{"formula": "PbSr₂Sb₂", "sg": "Cmc2₁, orthorhombic", "xc": "DFT (r2SCAN)", "Hill shear modulus [GPa]": 14.08, "Hill-averaged Young's modulus [GPa]": 36.86, "Hill-averaged Poisson ratio": 0.309, "polycrystalline longitudinal sound velocity [km/s]": 2.962, "polycrystalline transverse sound velocity [km/s]": 1.557}